Relaxed structures from a DFT study of Mg substituting for Ti at the (131) twin boundary in C54 TiSi2

They can include metastable forms and reference structures, such as a clean host or a free molecule. Learned potentials proposed many of the starting structures, and made any amorphous part.

A bicrystal and its third vector (MgSi96Ti47), relaxed in r2SCAN:
144
Lattice="6.2637 7.4844 -0.0128 -3.5063 7.4844 -0.0006 -0.0343 -0.0183 27.5189" pbc="T T T"
Ti 1.405 2.968 0.412
Si 0.341 5.361 0.415
Si -0.9 8.067 0.447
Si 3.984 8.064 0.445
Ti 2.784 10.451 0.409
Si 1.719 12.842 0.4
Si 0.211 0.781 0.932
Si 1.589 8.265 0.932
Ti -2.138 5.877 0.972
Ti 2.747 5.875 0.965
Si -1.054 3.399 1.134
Si 0.326 10.88 1.121
Ti 0.252 6.977 2.64
Ti 5.136 6.973 2.621
Si 1.452 4.507 2.737
Si -0.921 9.436 2.673
Si 3.963 9.433 2.664
Si 2.831 11.987 2.727
Ti 0.149 2.381 3.25
Si -0.998 4.834 3.242
Si 3.887 4.833 3.233
Ti 1.529 9.863 3.237
Si -2.197 7.372 3.309
Si 2.69 7.371 3.301
Ti 2.601 3.523 4.999
Si 1.424 6.001 4.973
Si 0.272 8.525 5.021
Si 5.159 8.521 5.01
Ti 3.981 11.001 4.989
Si 2.802 13.476 4.955
Ti 3.866 6.385 5.544
Si -2.173 8.858 5.507
Si 2.711 8.852 5.509
Si 0.159 3.906 5.585
Ti -1.022 6.386 5.551
Si 1.54 11.389 5.57
Si -1.117 2.497 7.222
Ti -3.447 7.503 7.242
Si 0.265 9.993 7.226
Si -2.285 5.038 7.306
Si 2.602 5.054 7.31
Ti 1.434 7.524 7.28
Si 0.151 5.393 7.821
Ti 2.704 10.382 7.83
Si 1.533 12.871 7.806
Ti 1.324 2.911 7.855
Si -1.019 7.918 7.891
Si 3.883 7.9 7.874
Si -0.023 1.547 9.494
Ti -1.127 4.029 9.539
Si -2.292 6.461 9.453
Si 2.6 6.523 9.549
Ti 0.262 11.535 9.544
Si 1.428 9.039 9.57
Si 1.32 4.43 10.145
Si -0.976 9.4 10.051
Si 3.843 9.395 10.089
Si 2.705 11.903 10.142
Ti 0.152 6.901 10.197
Ti 5.035 6.893 10.213
Si 0.008 3.152 11.836
Mg -2.256 7.987 11.814
Si 1.405 10.601 11.817
Ti 2.65 8.046 11.889
Si -1.127 5.54 12.019
Si 3.718 5.565 12.008
Si 0.247 8.568 12.304
Si 5.085 8.559 12.303
Ti 2.442 3.384 12.439
Si 1.321 5.792 12.368
Ti 3.83 10.88 12.422
Si 2.659 13.205 12.375
Si 2.323 9.532 14.128
Si 0.942 2.071 14.158
Ti -0.078 4.494 14.191
Si 3.566 6.876 14.212
Ti 1.282 11.949 14.179
Si -1.267 6.85 14.27
Si 2.469 14.152 14.702
Si 1.125 6.638 14.787
Ti 4.807 9.049 14.781
Ti -0.07 9.059 14.798
Si 2.366 4.044 14.917
Si 3.742 11.498 14.903
Si -1.264 5.496 16.44
Ti -2.45 7.957 16.394
Ti 2.436 7.959 16.426
Si -0.135 2.951 16.519
Si 3.608 5.496 16.457
Si 1.243 10.43 16.523
Ti 1.166 5.068 17.047
Si -1.201 10.1 17.017
Si 3.692 10.1 17.017
Ti 2.546 12.563 17.003
Si -0.001 7.554 17.1
Si 4.886 7.561 17.088
Si -0.108 1.458 18.765
Ti -1.285 3.932 18.789
Si -2.462 6.415 18.803
Si 2.422 6.415 18.811
Si 1.268 8.944 18.76
Ti 0.087 11.415 18.78
Si -0.016 6.077 19.321
Si 4.873 6.075 19.295
Ti -1.172 8.551 19.333
Ti 3.716 8.552 19.33
Si 1.153 3.544 19.369
Si 2.534 11.036 19.357
Si 2.432 4.952 21.007
Si 3.812 12.438 21.004
Ti 1.256 7.423 21.076
Ti 6.141 7.422 21.054
Si 0.095 9.895 21.09
Si 4.98 9.894 21.09
Si 1.164 2.066 21.597
Ti -0.008 4.549 21.642
Si 2.541 9.553 21.592
Ti 1.372 12.036 21.626
Si -1.186 7.031 21.675
Si 3.701 7.031 21.66
Ti 2.434 3.422 23.325
Si 0.086 8.425 23.327
Si 4.972 8.426 23.324
Ti 3.813 10.909 23.318
Si 1.284 5.909 23.351
Si 2.661 13.395 23.35
Si -0.013 3.034 23.931
Si -1.152 5.554 23.866
Si 3.734 5.552 23.853
Ti -2.35 8.049 23.947
Ti 2.536 8.047 23.947
Si 1.368 10.517 23.915
Si 1.258 4.34 25.631
Si 2.637 11.823 25.627
Ti 0.039 6.874 25.718
Ti 4.923 6.873 25.708
Si -1.064 9.335 25.762
Si 3.821 9.335 25.76
Si -2.415 6.398 25.993
Si 2.471 6.398 25.983
Si -0.031 1.649 26.106
Si 1.348 9.132 26.091
Ti -1.167 4.025 26.186
Ti 0.213 11.509 26.172
